Mg$_{4}$CoO$_{5}$ in No. 166 by GGA-PBEsol => electronic density of states near the Fermi level (within about 0.4 eV) 0.236 states/eV per atom, electron spin polarization in an energy window around E$_{F}$ -99.44 %, largest atomic spin magnetic moment 2.556 Bohr magnetons
TiMoSe4 in P-6m2, Al substituting for Mo, 1 in 4 by optB88-vdW => electronic density of states near the Fermi level (within about 0.4 eV) 0.590 states/eV per atom
C15 HfZn$_{2}$ in No. 227, point defect Ti$_{\mathrm{Hf}}$, 1 out of 8 by PW91 (remark: doubtful) => electronic density of states near the Fermi level (within about 0.4 eV) 0.912 states/eV per atom
Ti3Co3Ge2Si in P3 by GGA-PBEsol => electronic density of states near the Fermi level (within about 0.4 eV) 0.763 states/eV per atom